Relaxed structures from a DFT study of Ir on In's site in InAlP2 (P-4m2)

They can include metastable forms and reference structures, such as a clean host or a free molecule. Learned potentials proposed many of the starting structures, and made any amorphous part.

A periodic cell (Al24In23IrP48, charge +1, atomic moments summing to 0.6 μB), relaxed in r2SCAN:
96
Lattice="0 8.0328 11.3876 8.0328 -12.0491 0 8.0328 12.0491 0" pbc="T T T"
In 4.019 -4.016 0.002
In 12.049 -4.015 0.003
Ir 0.016 -0.005 0.016
In 8.031 0.01 0.003
In 12.127 0.003 0.004
In 4.016 4.018 0.005
In 12.055 4.02 0.005
In 8.034 4.054 0.003
P 8.019 -10.268 1.475
P 8.033 -6.084 1.536
P 4.007 -2.001 1.544
P 8.032 -2.017 1.539
P 12.057 -2.003 1.548
P 4.008 2.004 1.548
P 12.056 2.007 1.549
P 8.031 6.092 1.544
P 8.022 10.261 1.473
P 8.033 2.034 1.555
P 4.018 6.026 1.55
P 12.047 6.027 1.552
Al 6.025 -6.04 2.836
Al 10.039 -6.041 2.834
Al 6.023 -2.001 2.836
Al 10.038 -2.002 2.837
Al 6.023 6.047 2.845
Al 10.039 6.046 2.845
Al 10.049 10.091 2.846
Al 2.016 1.951 2.85
Al 6.018 2.018 2.851
Al 10.044 2.018 2.852
Al 14.042 1.954 2.858
Al 6.011 10.088 2.854
P 6.02 -4.02 4.119
P 10.05 -4.023 4.118
P 6.018 0.002 4.139
P 10.047 0.003 4.139
P 1.992 3.988 4.115
P 6.023 4.038 4.143
P 10.048 4.037 4.147
P 14.071 3.991 4.119
P 6.042 8.061 4.13
P 10.021 8.067 4.123
P 2.019 -0.011 4.197
P 14.045 -0.008 4.197
In 8.035 -4.01 5.658
In 4.049 -0.007 5.738
In 8.034 0.023 5.674
In 12.02 0 5.732
In 4.003 4.014 5.692
In 8.034 4.024 5.698
In 12.065 4.017 5.698
In 4.018 8.046 5.68
In 8.032 8.038 5.703
In 12.049 8.047 5.676
In 8.03 12.045 5.734
In 8.032 16.044 5.679
P 8.035 -6.023 7.2
P 8.037 -2.003 7.205
P 8.034 2.011 7.245
P 4.017 2.017 7.261
P 12.048 2.018 7.263
P 3.992 6.044 7.251
P 8.033 6.032 7.253
P 12.078 6.052 7.258
P 3.995 10.022 7.277
P 8.035 10.028 7.27
P 12.08 10.009 7.285
P 8.034 14.066 7.258
Al 6.086 -1.999 8.549
Al 9.994 -2.001 8.539
Al 6.031 2.012 8.548
Al 10.033 2.011 8.549
Al 1.962 6.02 8.534
Al 6.012 6.027 8.543
Al 10.05 6.029 8.545
Al 14.11 6.028 8.54
Al 6.015 10.043 8.558
Al 10.051 10.039 8.561
Al 6.026 14.064 8.552
Al 10.039 14.062 8.555
P 6.032 -0.006 9.843
P 10.042 -0.01 9.84
P 2.009 4.032 9.84
P 6.024 4.019 9.837
P 10.046 4.019 9.838
P 14.059 4.036 9.838
P 5.982 8.033 9.845
P 6.023 12.056 9.844
P 10.047 12.053 9.845
P 1.78 8.034 9.912
P 10.086 8.031 9.851
P 14.302 8.04 9.939
In 8.039 -0.088 11.386
In 8.034 3.991 11.385
In 3.939 8.036 11.386
In 8.034 16.156 11.379

A periodic cell (Al12In11IrP24, charge +2), relaxed in HSE06:
48
Lattice="-4.0164 -8.0328 -5.6938 4.0164 -8.0328 5.6938 -8.0328 4.0164 5.6938" pbc="T T T"
Al -6.077 -6.083 -2.877
P -2.036 -11.99 -1.571
P -6.017 -8.045 -1.555
P -6.052 -4.059 -1.597
P -2.055 -4.078 -1.586
P -2.019 -8.042 -1.532
In -4.029 -12.019 0.003
In -4.03 -8.052 0.03
In -8.03 -4.035 0.023
In -4.048 -4.046 -0.014
P -0.023 -14.234 1.359
P -0.005 -1.827 1.355
P -8.007 -6.041 1.535
P -4 -6.031 1.546
P -8.021 -2.012 1.524
P -4.033 -2.032 1.52
P -4.047 -10.061 1.604
P 0.024 -10.056 1.587
P 0.05 -6.008 1.578
Al -10.006 -5.964 2.802
Al -5.997 -6.013 2.845
Al -1.987 -6.006 2.838
Al -10.021 -2.08 2.8
Al -6.025 -2.029 2.842
Al -2.042 -1.964 2.803
Al -6.073 -10.004 2.886
Al -2.01 -10.046 2.857
P -1.949 -8.02 4.131
P -6.025 -4.018 4.147
P -1.972 -3.977 4.096
P -6.022 -0.025 4.143
P -5.99 -8.009 4.157
P -6.236 -12.053 4.316
P 2.187 -8.025 4.304
In -8.025 -8.006 5.634
In -8.049 -0.025 5.627
In -3.969 -8.03 5.687
Ir 3.996 -8.032 5.688
In -8.019 -4.018 5.7
In -3.993 -3.999 5.655
In -4.013 -0.006 5.684
In -0.004 -8.015 5.762
P -4.017 -6.008 7.221
P -4.001 -2.012 7.233
P -0.063 -5.979 7.268
Al -5.973 -6.072 8.555
Al -2.083 -6.056 8.576
Al -5.957 -1.955 8.56

A periodic cell (Al12In11IrP24, charge -1, net moment 1 μB), relaxed in HSE06:
48
Lattice="-4.0164 -8.0328 -5.6938 4.0164 -8.0328 5.6938 -8.0328 4.0164 5.6938" pbc="T T T"
P -3.958 -6.299 -4.196
Al -2.054 -10.007 -2.85
Al -5.971 -6.08 -2.872
Al -2.009 -6.044 -2.838
P -1.991 -12.069 -1.577
P -6.039 -4.054 -1.564
P -6.04 -8.04 -1.511
P -1.995 -8.031 -1.511
P -2.01 -4.012 -1.548
In -8.142 -4.009 -0.069
In 0.011 -12.211 0.019
In -3.979 -12.081 -0.002
In -4.016 -8.047 0.021
In 0.011 -8.04 0.034
In -4.029 -4.013 -0.002
In -0.019 -3.869 0.047
Ir -0.018 -0.013 0.001
P 0.01 -10.112 1.519
P -8.069 -5.992 1.54
P 0.029 -5.983 1.547
P -8.042 -2.02 1.53
P -0.042 -1.742 1.516
P -4.004 -10.071 1.552
P -4.018 -6.026 1.558
P -4.02 -2.001 1.554
Al -6.038 -10.078 2.838
Al -1.986 -10.072 2.841
Al -6.05 -6.025 2.839
Al -1.986 -6.042 2.844
Al -6.042 -1.986 2.839
Al -2.002 -1.989 2.854
P -6.033 -8.05 4.123
P -1.96 -8.055 4.142
P -6.038 -4.008 4.134
P -1.978 -4.026 4.132
P -6.065 0.037 4.139
P -6.233 -12.016 4.199
P 2.195 -8.086 4.196
In -4.002 -8.049 5.662
In 0.116 -8.043 5.662
In -4.007 -4.017 5.663
In -4.059 0.025 5.696
P -4.019 -6.033 7.2
P -4.016 -2.009 7.208
P 0.013 -6.045 7.254
Al -6.011 -6.02 8.533
Al -2.037 -5.966 8.541
Al -5.986 -2.071 8.561

A periodic cell (Al12In11IrP24, charge -2, net moment 2 μB), relaxed in HSE06:
48
Lattice="-4.0164 -8.0328 -5.6938 4.0164 -8.0328 5.6938 -8.0328 4.0164 5.6938" pbc="T T T"
Al -2.068 -10.032 -2.862
Al -5.963 -6.032 -2.876
Al -2.067 -6.022 -2.87
P -1.985 -12.066 -1.563
P -1.997 -3.998 -1.554
P -6.028 -8.028 -1.538
P -2.005 -8.026 -1.541
P -6.044 -4.021 -1.545
In -8.16 -4.013 -0.075
In -3.985 -12.074 -0.002
In -4.014 -8.044 0.006
In -0.007 -8.034 0.02
Ir -12.026 -4.018 0.006
In -4.015 -3.996 -0.01
In 0.002 -12.171 0.051
In -0.013 -3.89 0.059
P 0.002 -14.261 1.479
P 0.016 -10.068 1.543
P -8.066 -6 1.537
P -4.024 -6.02 1.55
P 0.015 -5.999 1.544
P -8.062 -2.022 1.533
P 0 -1.798 1.488
P -4.01 -10.058 1.555
P -4.004 -1.99 1.553
Al -1.988 -10.047 2.847
Al -6.053 -6.033 2.839
Al -1.994 -6.038 2.844
Al -6.041 -1.99 2.825
Al -1.95 -1.988 2.82
Al -6.049 -10.106 2.857
Al 2.027 -9.982 2.883
Al 2.024 -6.088 2.884
P -6.045 -8.056 4.126
P -6.037 -4.01 4.133
P -1.989 -4.018 4.131
P -6.06 0.019 4.134
P -6.233 -12.058 4.186
P -1.976 -8.039 4.158
P 2.23 -8.035 4.226
In 0.137 -8.03 5.644
In -4.02 -8.043 5.674
In -4.007 -4.022 5.676
In -4.042 0.017 5.682
P -4.02 -6.032 7.22
P 0.02 -6.044 7.246
P -4.028 -2.006 7.214
Al -2.014 -5.974 8.544

A periodic cell (Al12In11IrP24, charge -3, net moment 1 μB), relaxed in HSE06:
48
Lattice="-4.0164 -8.0328 -5.6938 4.0164 -8.0328 5.6938 -8.0328 4.0164 5.6938" pbc="T T T"
Al -2.09 -10.028 -2.882
Al -5.925 -6.037 -2.91
Al -2.07 -6.007 -2.891
P -1.981 -12.07 -1.57
P -1.996 -8.016 -1.559
P -6.004 -4.024 -1.562
P -1.977 -3.983 -1.56
P -6.029 -8.027 -1.544
In -8.125 -3.994 -0.095
In -8.048 -8.016 0.004
In -4.005 -8.039 -0.014
In -0.014 -8.024 0.021
In -3.992 -3.989 -0.017
In -0.007 -12.201 0.07
In -0.015 -3.848 0.081
P 0.034 -14.316 1.45
P -4.009 -10.051 1.537
P 0.007 -10.066 1.526
P -8.068 -5.983 1.533
P -4.027 -6.017 1.544
P 0.004 -5.988 1.542
P -8.047 -2.017 1.54
P -0.015 -1.745 1.481
P -4.008 -1.984 1.554
Al -1.992 -10.047 2.838
Al -6.06 -6.029 2.837
Al -2.003 -6.042 2.848
Al -6.035 -1.972 2.836
Al -1.942 -1.995 2.809
Al -6.027 -10.113 2.877
Al 2 -9.954 2.899
Al 2.008 -6.111 2.905
P -6.056 -8.047 4.132
P -6.035 -4.004 4.136
P -1.999 -4.025 4.14
P -6.053 0.04 4.15
P -6.195 -12.03 4.221
P -2.012 -8.042 4.159
P 2.191 -8.04 4.247
In 0.115 -8.026 5.633
In -4.039 -8.026 5.693
In -4.008 -4.017 5.696
In 0.037 -4.049 5.687
P -4.026 -6.017 7.248
P -4.026 -2.008 7.239
P 0.025 -6.046 7.251
Al -2.002 -5.934 8.572
Ir -4.001 -4.033 11.357

A periodic cell (Al12In11IrP24, charge +1, net moment 1 μB), relaxed in HSE06:
48
Lattice="-4.0164 -8.0328 -5.6938 4.0164 -8.0328 5.6938 -8.0328 4.0164 5.6938" pbc="T T T"
Al -6.046 -6.067 -2.848
P -2.012 -12.027 -1.565
P -6.068 -4.046 -1.56
P -2.042 -4.039 -1.565
P -6.027 -8.035 -1.526
P -2.01 -8.035 -1.509
In -4.006 -12.04 0.004
In -4.026 -8.048 0.041
In -8.114 -4.025 -0.008
In -4.048 -4.026 0.001
In -0.014 -3.96 -0.021
P -0.008 -14.261 1.449
P 0.001 -1.789 1.439
P -8.038 -6.021 1.537
P -8.044 -2.015 1.528
P -4.019 -2.011 1.539
P -4.027 -10.067 1.593
P 0.018 -10.074 1.568
P -4.008 -6.024 1.559
P 0.042 -5.992 1.559
Al -10.028 -5.975 2.841
Al -6.024 -6.021 2.843
Al -1.981 -6.013 2.839
Al -10.035 -2.054 2.842
Al -6.037 -2.013 2.833
Al -2.018 -1.962 2.834
Al -1.998 -10.053 2.862
Al -6.07 -10.037 2.854
P -6.008 -8.035 4.138
P -1.933 -8.026 4.136
P -6.03 -4.014 4.134
P -1.966 -3.99 4.108
P -6.048 0 4.128
P -6.266 -12.062 4.23
P 2.226 -8.037 4.228
In -3.997 -4.004 5.644
In -8.016 -8.082 5.673
In -3.975 -8.05 5.662
In 0.075 -8.028 5.715
Ir 4.003 -8.025 5.696
In -8.012 -4.019 5.712
In -4.043 0.014 5.679
P -4.016 -6.025 7.186
P -4.007 -2.004 7.204
P -0.02 -6.009 7.254
Al -5.976 -6.05 8.531
Al -2.065 -6.037 8.528
Al -5.965 -1.987 8.539

A periodic cell (Al12In11IrP24, charge -4), relaxed in HSE06:
48
Lattice="-4.0164 -8.0328 -5.6938 4.0164 -8.0328 5.6938 -8.0328 4.0164 5.6938" pbc="T T T"
Al -2.104 -10.042 -2.886
Al -5.922 -5.991 -2.907
Al -2.097 -5.986 -2.897
P -1.977 -12.066 -1.556
P -6.018 -8.011 -1.557
P -2.004 -8.01 -1.572
P -1.961 -3.969 -1.551
P -6.019 -3.992 -1.536
In -8.169 -4.001 -0.099
In -3.982 -12.073 -0.002
In -8.034 -8.028 0.001
In -4.003 -8.041 -0.016
In -0.026 -8.016 0.016
Ir -12.009 -3.992 0.012
In -3.985 -3.973 -0.02
In -0.018 -12.163 0.1
In -0.008 -3.861 0.104
P 0.008 -14.254 1.457
P -8.071 -5.991 1.536
P -4.035 -6.011 1.541
P -8.058 -2.023 1.547
P 0.012 -1.76 1.454
P -4.022 -10.043 1.551
P 0.011 -10.023 1.554
P -0.012 -6.003 1.553
P -3.994 -1.968 1.554
Al -1.997 -10.026 2.85
Al -6.065 -6.038 2.842
Al -6.03 -1.976 2.83
Al -1.906 -1.986 2.787
Al -6.045 -10.14 2.914
Al 2.003 -9.915 2.941
Al 1.99 -6.118 2.934
Al -2.014 -6.04 2.855
P -6.067 -8.05 4.147
P -6.032 -4.008 4.141
P -2.007 -4.016 4.142
P -6.249 -12.066 4.236
P -2.02 -8.03 4.178
P -6.048 0.023 4.156
P 2.268 -8.012 4.284
In 0.152 -8.011 5.607
In -4.05 -8.022 5.711
In -4.005 -4.024 5.715
P 0.032 -6.045 7.247
P -4.027 -6.019 7.274
P -4.037 -2.01 7.255
Al -1.983 -5.942 8.589

A periodic cell (Al12In11IrP24, net moment 2 μB), relaxed in HSE06:
48
Lattice="-4.0164 -8.0328 -5.6938 4.0164 -8.0328 5.6938 -8.0328 4.0164 5.6938" pbc="T T T"
Al -6.024 -6.071 -2.879
P -2.016 -12.031 -1.577
P -6.023 -4.048 -1.582
P -2.027 -4.035 -1.576
P -6.034 -8.037 -1.533
P -2.002 -8.032 -1.523
In -4.007 -12.048 -0.004
In -4.022 -8.046 0.018
In 0.012 -8.033 0.022
In -8.064 -4.023 -0.035
In -4.025 -4.019 -0.008
In -0.016 -3.927 -0.01
P 0.002 -14.29 1.45
P -0.009 -1.77 1.449
P 0.015 -10.087 1.546
P -8.033 -6.012 1.542
P -4.013 -6.025 1.548
P -8.031 -2.02 1.53
P -4.026 -2.005 1.539
P -4.027 -10.059 1.57
P 0.03 -5.979 1.55
Al -2.001 -10.052 2.845
Al -10.049 -5.979 2.822
Al -6.025 -6.024 2.848
Al -1.993 -6.02 2.839
Al -10.043 -2.05 2.819
Al -6.033 -2.005 2.843
Al -2.007 -1.968 2.816
Al -6.046 -10.064 2.876
P -6.02 -8.038 4.144
P -1.982 -8.033 4.136
P -6.028 -4.013 4.145
P -1.982 -3.994 4.111
P -6.036 0.008 4.143
P 2.141 -8.041 4.248
P -6.171 -12.046 4.253
In -8.034 -8.12 5.683
In -4.001 -8.035 5.688
In 0.04 -8.025 5.692
Ir 4.006 -8.032 5.679
In -3.997 -4.009 5.671
In -4.032 0.004 5.702
P -4.015 -6.017 7.227
P -0.024 -6.015 7.25
P -4.011 -2.014 7.236
Al -6.002 -6.015 8.557
Al -2.038 -5.997 8.566
Al -5.992 -2.026 8.567

A periodic cell (Al12In11IrP24), relaxed in HSE06:
48
Lattice="-4.0164 -8.0328 -5.6938 4.0164 -8.0328 5.6938 -8.0328 4.0164 5.6938" pbc="T T T"
P -4.004 -6.264 -4.182
Al -2.019 -9.995 -2.823
Al -6.017 -6.062 -2.836
Al -2.011 -6.06 -2.819
P -1.994 -12.05 -1.561
P -2.034 -4.014 -1.552
P -6.038 -8.027 -1.504
P -2.002 -8.032 -1.48
P -6.071 -4.041 -1.545
In -3.991 -12.062 0.004
In -8.169 -4.02 -0.036
In -4.047 -4.009 0.009
In -0.015 -3.892 0.016
In -4.029 -8.046 0.051
P -8.065 -6.007 1.544
P -8.06 -2.018 1.528
P 0.01 -1.747 1.494
P -4.02 -10.076 1.586
P 0.02 -10.091 1.553
P -4.013 -6.017 1.57
P 0.037 -5.977 1.551
P -4.009 -1.992 1.551
Al -6.078 -10.07 2.836
Al -6.043 -6.029 2.841
Al -1.978 -6.019 2.843
Al -6.044 -1.999 2.828
Al -1.993 -1.953 2.846
Al -1.99 -10.063 2.854
P -6.025 -8.058 4.124
P -1.929 -8.039 4.132
P -6.035 -4.012 4.124
P -1.96 -3.993 4.11
P -6.066 0.023 4.119
P -6.296 -12.065 4.187
P 2.252 -8.045 4.174
In -3.983 -8.063 5.644
In -3.999 -4.008 5.635
In -8.014 -8.15 5.708
In 0.131 -8.032 5.673
Ir 3.996 -8.017 5.699
In -8.005 -4.017 5.728
In -4.065 0.031 5.68
P -4.016 -6.035 7.16
P -4.019 -2.001 7.182
P 0.005 -6.031 7.252
Al -5.974 -6.032 8.52
Al -2.057 -6.012 8.505
Al -5.971 -2.015 8.533

A periodic cell (Al12In11IrP24, charge -2), relaxed in HSE06:
48
Lattice="-4.0164 -8.0328 -5.6938 4.0164 -8.0328 5.6938 -8.0328 4.0164 5.6938" pbc="T T T"
P -3.884 -6.301 -4.234
Al -2.116 -9.992 -2.883
Al -5.911 -6.099 -2.918
P -1.986 -12.071 -1.594
P -6.021 -4.069 -1.586
P -6.048 -8.049 -1.527
P -1.989 -8.012 -1.538
P -2.001 -3.997 -1.535
In -8.141 -3.974 -0.096
In -8.073 -7.989 0.007
In -4.01 -8.033 -0.014
In -0.003 -8.035 0.035
In -4.028 -4.01 -0.007
In -0.038 -3.851 0.086
P -3.984 -10.053 1.514
P -0.002 -10.116 1.494
P -8.094 -5.96 1.534
P -8.03 -2.001 1.531
P -0.13 -1.742 1.52
P -4.024 -6.027 1.553
P 0.038 -5.995 1.567
P -4.037 -2.004 1.565
Al -1.983 -10.077 2.828
Al -5.998 -10.044 2.82
Al -1.99 -6.058 2.848
Al -6.067 -5.998 2.829
Al -10.039 -1.988 2.841
Al 1.984 -10.027 2.856
Al -6.048 -1.954 2.853
Al -2.022 -2.037 2.869
P -1.974 -8.067 4.147
P -6.028 -8.018 4.11
P -6.041 -3.987 4.14
P -6.225 -11.926 4.194
P 2.212 -8.139 4.231
P -2 -4.062 4.165
P -6.076 0.07 4.158
In -8.012 -8.209 5.711
In 0.126 -8.058 5.654
In -4.009 -8.022 5.671
In 0.05 -4.064 5.687
In -4.02 -4.013 5.695
Ir -8.014 3.98 5.686
P -4.03 -6.022 7.233
P -4.013 -1.991 7.222
P 0.023 -6.054 7.262
Al -2.036 -5.909 8.574
Al -5.975 -2.117 8.604

A periodic cell (Al12In11IrP24, charge -1, net moment 3 μB), relaxed in HSE06:
48
Lattice="-4.0164 -8.0328 -5.6938 4.0164 -8.0328 5.6938 -8.0328 4.0164 5.6938" pbc="T T T"
Al -2.045 -10.029 -2.893
Al -5.993 -6.039 -2.897
Al -2.051 -6.038 -2.895
P -2.003 -12.039 -1.566
P -6.023 -8.034 -1.562
P -2.01 -8.034 -1.561
P -6.034 -4.033 -1.566
P -2.007 -4.026 -1.568
In -4.001 -12.054 -0.001
In -0.003 -12.101 0.021
In -4.018 -8.048 -0.003
In -0.007 -8.034 0.005
In -8.092 -4.021 -0.045
In -4.016 -4.012 -0.017
In -0.008 -3.962 0.019
Ir -0.002 0.001 0.003
P -0.006 -14.205 1.434
P 0.001 -1.857 1.434
P -8.036 -6.016 1.536
P -4.014 -6.026 1.54
P -8.04 -2.023 1.536
P -4.015 -2.005 1.54
P -4.029 -10.051 1.566
P 0.015 -10.05 1.557
P 0.019 -6.014 1.553
Al -2.001 -10.044 2.847
Al -6.028 -6.029 2.842
Al -1.996 -6.028 2.844
Al -6.029 -2.005 2.835
Al -1.969 -1.991 2.796
Al -6.046 -10.08 2.893
Al 2.025 -10.003 2.892
Al 2.028 -6.058 2.889
P -6.028 -8.034 4.146
P -6.027 -4.015 4.142
P -1.993 -4.004 4.125
P -6.035 -0.001 4.143
P -6.189 -12.054 4.247
P -1.989 -8.032 4.151
P 2.165 -8.028 4.251
In -4.011 -8.032 5.697
In 0.068 -8.024 5.678
In -4.003 -4.014 5.688
In -4.017 0 5.687
P -4.017 -6.021 7.244
P -4.014 -2.008 7.241
P -0.015 -6.023 7.252
Al -2.026 -5.99 8.58

A periodic cell (Al12In11IrP24, charge +2), relaxed in DD-RSH-CAM:
48
Lattice="-4.0164 -8.0328 -5.6938 4.0164 -8.0328 5.6938 -8.0328 4.0164 5.6938" pbc="T T T"
Al -6.075 -6.085 -2.883
P -2.037 -11.986 -1.58
P -6.016 -8.044 -1.562
P -6.053 -4.062 -1.606
P -2.057 -4.081 -1.594
P -2.02 -8.042 -1.538
In -4.028 -12.019 0.003
In -4.031 -8.054 0.032
In -8.034 -4.036 0.021
In -4.05 -4.046 -0.016
P -0.023 -14.242 1.357
P -0.005 -1.82 1.352
P -8.006 -6.041 1.541
P -8.021 -2.013 1.529
P -4.034 -2.033 1.525
P -4.05 -10.064 1.615
P 0.027 -10.058 1.595
P -3.998 -6.031 1.552
P 0.053 -6.007 1.586
Al -10.009 -5.962 2.798
Al -5.997 -6.013 2.846
Al -1.985 -6.005 2.838
Al -10.024 -2.083 2.796
Al -6.025 -2.029 2.842
Al -2.039 -1.961 2.798
Al -6.076 -10.006 2.893
Al -2.009 -10.047 2.858
P -1.945 -8.019 4.124
P -6.026 -4.018 4.142
P -1.969 -3.974 4.087
P -6.022 -0.026 4.137
P -5.989 -8.008 4.152
P -6.246 -12.052 4.319
P 2.194 -8.024 4.305
In -8.025 -8.009 5.634
In -8.05 -0.022 5.627
In -3.967 -8.029 5.688
Ir 3.995 -8.033 5.688
In -8.02 -4.018 5.701
In -3.991 -3.999 5.653
In -4.013 -0.007 5.684
In 0.001 -8.014 5.762
P -4.017 -6.007 7.226
P -4.001 -2.013 7.238
P -0.068 -5.977 7.277
Al -5.971 -6.07 8.561
Al -2.087 -6.053 8.582
Al -5.954 -1.957 8.566

A periodic cell (Al12In11IrP24, charge -1, net moment 1 μB), relaxed in DD-RSH-CAM:
48
Lattice="-4.0164 -8.0328 -5.6938 4.0164 -8.0328 5.6938 -8.0328 4.0164 5.6938" pbc="T T T"
P -3.958 -6.304 -4.192
Al -5.97 -6.08 -2.872
Al -2.054 -10.006 -2.85
Al -2.01 -6.044 -2.839
P -1.992 -12.07 -1.586
P -6.041 -4.054 -1.57
P -2.011 -4.012 -1.556
P -6.041 -8.039 -1.516
P -1.994 -8.031 -1.516
In -8.146 -4.01 -0.072
In 0.01 -12.216 0.016
In -3.979 -12.082 -0.002
In -4.016 -8.048 0.021
In 0.012 -8.04 0.035
In -4.029 -4.013 -0.002
In -0.02 -3.865 0.044
Ir -0.018 -0.013 0.009
P 0.01 -10.117 1.523
P -8.069 -5.991 1.546
P -8.042 -2.022 1.534
P -0.041 -1.737 1.521
P -4.005 -10.072 1.558
P -4.018 -6.026 1.564
P 0.029 -5.979 1.551
P -4.02 -2 1.559
Al -6.038 -10.081 2.84
Al -1.986 -10.072 2.841
Al -6.051 -6.025 2.84
Al -1.986 -6.042 2.845
Al -6.043 -1.985 2.839
Al -2 -1.988 2.854
P -6.033 -8.051 4.116
P -1.957 -8.056 4.137
P -6.038 -4.007 4.129
P -1.977 -4.025 4.125
P -6.066 0.038 4.131
P -6.241 -12.017 4.198
P 2.202 -8.086 4.194
In -4.001 -8.049 5.662
In 0.121 -8.043 5.661
In -4.006 -4.017 5.663
In -4.06 0.025 5.696
P -4.02 -6.032 7.206
P -4.017 -2.009 7.215
P 0.013 -6.046 7.26
Al -6.011 -6.017 8.534
Al -2.036 -5.963 8.542
Al -5.987 -2.074 8.562

A periodic cell (Al12In11IrP24, charge -2, net moment 2 μB), relaxed in DD-RSH-CAM:
48
Lattice="-4.0164 -8.0328 -5.6938 4.0164 -8.0328 5.6938 -8.0328 4.0164 5.6938" pbc="T T T"
Al -2.071 -10.034 -2.861
Al -5.96 -6.03 -2.875
Al -2.07 -6.02 -2.869
P -1.983 -12.068 -1.569
P -1.997 -3.996 -1.56
P -6.028 -8.027 -1.544
P -2.005 -8.025 -1.548
P -6.047 -4.019 -1.549
In -8.162 -4.012 -0.075
In -3.984 -12.074 -0.003
In -4.013 -8.045 0.005
In -0.007 -8.034 0.02
Ir -12.023 -4.018 0.005
In -4.015 -3.996 -0.01
In 0.003 -12.172 0.052
In -0.013 -3.889 0.059
P 0.001 -14.263 1.482
P 0.016 -10.07 1.547
P -8.068 -5.999 1.544
P 0.014 -5.998 1.549
P -8.064 -2.023 1.54
P 0 -1.795 1.492
P -4.01 -10.058 1.56
P -4.024 -6.02 1.555
P -4.003 -1.99 1.559
Al -1.988 -10.047 2.848
Al -6.054 -6.033 2.839
Al -1.994 -6.038 2.845
Al -6.042 -1.99 2.825
Al -1.947 -1.99 2.821
Al -6.048 -10.108 2.856
Al 2.026 -9.98 2.883
Al 2.023 -6.091 2.885
P -6.045 -8.057 4.119
P -6.037 -4.009 4.127
P -1.989 -4.019 4.126
P -6.062 0.02 4.127
P -6.234 -12.058 4.179
P -1.974 -8.039 4.154
P 2.232 -8.035 4.224
In 0.139 -8.03 5.644
In -4.02 -8.044 5.674
In -4.007 -4.022 5.677
In -4.042 0.018 5.681
P -4.021 -6.033 7.226
P -4.03 -2.006 7.22
P 0.023 -6.045 7.252
Al -2.012 -5.973 8.542

A periodic cell (Al12In11IrP24, charge -3, net moment 1 μB), relaxed in DD-RSH-CAM:
48
Lattice="-4.0164 -8.0328 -5.6938 4.0164 -8.0328 5.6938 -8.0328 4.0164 5.6938" pbc="T T T"
Al -2.093 -10.029 -2.88
Al -5.922 -6.035 -2.909
Al -2.074 -6.005 -2.892
P -1.98 -12.072 -1.577
P -6.029 -8.026 -1.55
P -1.995 -8.015 -1.566
P -6.008 -4.024 -1.565
P -1.976 -3.981 -1.567
In -8.13 -3.995 -0.095
In -8.048 -8.016 0.004
In -4.004 -8.04 -0.015
In -0.014 -8.024 0.02
In -3.992 -3.989 -0.017
In -0.008 -12.203 0.07
In -0.016 -3.846 0.081
P 0.033 -14.321 1.451
P -4.009 -10.051 1.542
P 0.007 -10.069 1.53
P -8.071 -5.982 1.539
P -4.029 -6.018 1.549
P 0.003 -5.986 1.546
P -8.049 -2.018 1.546
P -0.014 -1.74 1.484
P -4.007 -1.984 1.56
Al -1.992 -10.047 2.839
Al -6.061 -6.029 2.838
Al -2.003 -6.043 2.848
Al -6.035 -1.971 2.836
Al -1.939 -1.995 2.809
Al -6.028 -10.116 2.877
Al 1.999 -9.951 2.9
Al 2.006 -6.114 2.905
P -6.057 -8.048 4.126
P -6.034 -4.003 4.131
P -1.999 -4.025 4.133
P -6.054 0.041 4.144
P -6.204 -12.031 4.217
P -2.007 -8.042 4.156
P 2.2 -8.039 4.245
In 0.121 -8.026 5.634
In -4.038 -8.025 5.693
In -4.007 -4.018 5.696
In 0.038 -4.049 5.687
P -4.028 -2.008 7.246
P -4.026 -6.017 7.256
P 0.028 -6.047 7.257
Al -2 -5.932 8.571
Ir -4 -4.034 11.359

A periodic cell (Al12In11IrP24, charge +1, net moment 1 μB), relaxed in DD-RSH-CAM:
48
Lattice="-4.0164 -8.0328 -5.6938 4.0164 -8.0328 5.6938 -8.0328 4.0164 5.6938" pbc="T T T"
Al -6.044 -6.068 -2.85
P -2.012 -12.025 -1.572
P -6.071 -4.048 -1.567
P -2.044 -4.041 -1.572
P -6.026 -8.034 -1.532
P -2.011 -8.035 -1.514
In -4.005 -12.04 0.004
In -4.027 -8.05 0.042
In -8.118 -4.025 -0.009
In -4.049 -4.026 0.001
In -0.015 -3.957 -0.022
P 0.001 -1.782 1.439
P -0.009 -14.269 1.451
P -8.038 -6.021 1.543
P -8.045 -2.015 1.533
P -4.019 -2.011 1.544
P -4.028 -10.069 1.602
P 0.019 -10.077 1.575
P -4.007 -6.024 1.565
P 0.045 -5.99 1.565
Al -10.03 -5.973 2.838
Al -6.024 -6.021 2.843
Al -1.979 -6.012 2.839
Al -10.038 -2.056 2.84
Al -6.037 -2.013 2.833
Al -2.015 -1.96 2.83
Al -1.998 -10.054 2.863
Al -6.072 -10.04 2.858
P -6.007 -8.035 4.132
P -1.928 -8.025 4.13
P -6.031 -4.014 4.128
P -1.964 -3.987 4.1
P -6.048 0 4.121
P -6.274 -12.062 4.229
P 2.233 -8.038 4.226
In -3.996 -4.003 5.643
In -8.016 -8.087 5.673
In -3.973 -8.05 5.661
In 0.081 -8.027 5.716
Ir 4.003 -8.025 5.696
In -8.013 -4.02 5.713
In -4.043 0.014 5.679
P -4.017 -6.025 7.19
P -4.008 -2.005 7.209
P -0.023 -6.008 7.262
Al -5.975 -6.049 8.535
Al -2.068 -6.035 8.531
Al -5.963 -1.989 8.543
